Nb₂Fe₃Co (No. 194) was studied in r²SCAN+rVV10, where its shear modulus equals 82 GPa and its Young's modulus equals 211 GPa.

Within r²SCAN+U, Zn₂Fe(PO₄)₂ (No. 147) is found to have a shear modulus of 30 GPa and a Young's modulus of 82 GPa.

Y₃GaN (No. 221) was studied in r2SCAN meta-GGA, where its shear modulus equals 71 GPa and its Young's modulus equals 171 GPa.

Within r2SCAN meta-GGA, Mn₂FeGa₃ (No. 64) is found to have a shear modulus of 70 GPa and a Young's modulus of 173 GPa.

YAl₂ (No. 65) was studied in r2SCAN meta-GGA, where its shear modulus equals 49 GPa and its Young's modulus equals 119 GPa.

spinel ZnIn₂O₄ was studied in DFT (PBEsol), where its shear modulus equals 60 GPa and its Young's modulus equals 160 GPa.

CaSc₅Pd₆ (No. 65) was studied in r2SCAN meta-GGA, where its shear modulus equals 35 GPa and its Young's modulus equals 95 GPa.

PdAg (No. 129) was studied in r2SCAN meta-GGA, where its shear modulus equals 45 GPa and its Young's modulus equals 122 GPa.